In the lab, unstrained SiC (3C, F-43m) shows a band gap of 2.39 eV. HSE06@PBE predicts that 3C-carborundum (-1% biaxial strain in the (001) plane) has a calculated Eg of 2.2 eV.

DFT-PBE predicts that wurtzite InSb (space group P63mc) (+1% biaxial strain in the (11-20) plane) has an εzz (z normal to the (11-20) plane) of -0.690 %.

DFT-PBE predicts that rutile titanium(IV) oxide (space group #136) (-1.5% biaxial strain in the (001) plane) has a lowest zone-center optical phonon frequency (negative if imaginary) of -71.31 cm⁻¹.

DFT (LDA) predicts that cubic Rb2LiSbI6 (space group #225) has a formation energy per atom of -1.5 eV per atom.

HSEsol predicts that trigonal InGa3Al2As6 (space group #156) has a calculated Eg of 1.1 eV.

DFT-PBE predicts that GaAs (space group P63/mmc) has a density of states within about 0.2 eV of the Fermi energy of 0.469 states/eV per atom, a mean Fermi velocity ⟨vF⟩ of 7.672 10⁵ m/s and a total energy per atom referenced to the zinc-blende (B3) structure of 357.8 meV per atom.

DFT-r2SCAN gives hexagonal cesium manganese triiodide (space group #194) (+3% biaxial strain in the (0001) plane, other dimensions held) a calculated minimum direct energy gap of 2.905 eV.

PBE+D3(BJ) gives trigonal V3S4Se2 (space group #164) (+0.5% uniaxial strain along [11-20]) an a-axis lattice constant of 3.204 Å, a lattice constant c of 17.22 Å, a ρ_calc of 4.748 g/cc, a mean nearest-neighbor separation of 2.368 Å, a distance from vanadium to the closest atom in its first coordination shell of 2.328 Å and a maximum first-shell bond length around vanadium of 2.478 Å.

DFT-PBEsol predicts that monoclinic ordered Si0.5Ge0.375Sn0.125 (space group #6) (+2% biaxial strain in the (001) plane, other dimensions held) has a mean in-plane normal stress in the tension-positive convention of 3.448 GPa.

DFT-PBEsol predicts that tetragonal WBiO4 (space group #88) has an average volume per atom of 14 Å³ per atom.

When KTaO3 (Pm-3m) is measured, the band gap is 3.5 eV (n-type). DFT-PBE predicts that perovskite potassium metatantalate has a calculated Eg of 2.1 eV.

DFT-PBE predicts that defect chalcopyrite zinc selenogallate has a harmonic average of the effective mass of holes over crystal directions of 0.282 m_e.

When FePd3 (Pm-3m) is measured, a = 3.848 Å (L1_2). DFT-PBE gives L12 FePd3 (space group #221) a ρ_calc of 10.60 g/cc, a mean nearest-neighbor separation of 2.749 Å, an a-axis lattice constant of 3.888 Å and an average nearest-neighbor distance at the 12-coordinate Pd site of 2.749 Å.

PBE+D3(BJ) predicts that NbSeTe (space group P-6m2) (P-6m2 order with 30% unlike pairs) (remark: doubtful) has a density of states within about 0.4 eV of the Fermi energy of 0.818 states/eV per atom.

DFT-PBEsol gives RuPdNi2Si4 (space group Pm) an average volume per atom of 13 Å³ per atom.

GLLB-SC predicts that Ba2HfZrO6 (space group P4/mmm) (remark: doubtful: the result may have an error that comes from the set-up or the analysis) has an electron band mass of 0.58 m_e.

PBE+SOC predicts that tetragonal ordered Ta0.75Nb0.25Ru (space group #139) has a density of states within about 0.2 eV of the Fermi energy of 0.895 states/eV per atom.

DFT-PBE predicts that trigonal YGaN2 (space group #156) (+2.4% biaxial strain in the (0001) plane, other dimensions held) (remark: doubtful) has an orientationally averaged electronic relative permittivity εr,∞ of 7.729.

SevenNet-l3i5 (machine-learned potential) predicts that rhombohedral NaHNb2O6 (space group #146) has a lowest zone-center optical phonon frequency (negative if imaginary) of -1600 cm⁻¹.

DFT (LDA) gives orthorhombic MnFePtNi (space group #47) (+2.4% biaxial strain in the (001) plane) an a-axis lattice constant of 3.671 Å, a lattice constant b of 3.681 Å, a lattice constant c of 3.567 Å, a ρ_calc of 12.56 g/cc, a mean nearest-neighbor separation of 2.559 Å and a distance from platinum to the closest atom in its first coordination shell of 2.559 Å.

DFT (LDA) gives orthorhombic AgBiF4 (space group #65) a calculated Eg of 1.1 eV.

DFT-r2SCAN gives cubic germanium antimonide (space group #216) (remark: doubtful: it includes the strain energy of another functional's geometry) a formation energy per atom of 0.4 eV per atom.

PBE+U gives orthorhombic Zn2FeBiO6 (space group #36) an average volume per atom of 12 Å³ per atom.

PBE+U gives monoclinic Ho2NiRuO6 (space group #14) an average volume per atom of 11 Å³ per atom.

DFT-r2SCAN gives orthorhombic NbMnB2 (space group #38) (no spin) a density of states within about 0.4 eV of the Fermi energy of 0.806 states/eV per atom.

LDA+U gives monoclinic ordered Ge0.25Si0.75O2 (space group #5) an average volume per atom of 12 Å³ per atom.

DFT-PBE predicts that RuNiGeSi (space group P21/m) has a ρ_calc of 7.855 g/cc, a mean nearest-neighbor separation of 2.388 Å, an a-axis lattice constant of 5.599 Å, a lattice constant b of 3.096 Å, a lattice constant c of 6.355 Å and a conventional unit-cell parameter β of 90.87 degrees.

r²SCAN+D3(BJ) predicts that orthorhombic elemental iodine (space group #69) has a density of states within about 0.4 eV of the Fermi energy of 0.496 states/eV per atom.

DFT-PBE gives Co3Ni2Si10 (space group Immm) (-1.2% uniaxial strain along [100]) a maximum first-shell bond length around nickel of 2.378 Å and a mean transverse normal strain of 0.357 %.

SevenNet-0 (machine-learned potential) predicts that tetragonal Ge3ZrTi2O9 (space group #123) has a formation energy per atom of -2.0 eV per atom.

DFT (LDA) predicts that CsCl-type cobalt monoaluminide (at 15 GPa) has an average volume per atom of 10 Å³ per atom.

GFN1-xTB (tight binding) predicts that rhombohedral Ge5Si9 (space group #160) has an average volume per atom of 23 Å³ per atom.